First-principles data

DFT-r2SCAN predicts that the (001) surface of Li3Nd2(BO3)3 (P21/c) has a specific surface energy of 1.06 J/m^2.

DFT-r2SCAN predicts that Ag3BeTe4 (No. 121) has a net spin moment of 0.00 μB/atom.

DFT-r2SCAN gives LuMnRu (No. 74) a net spin moment of 0.00 μB/atom.

HSE06, on the structure from r2SCAN+U gives Mn3O6W (No. 148) an optical permittivity ε_opt of 4.75.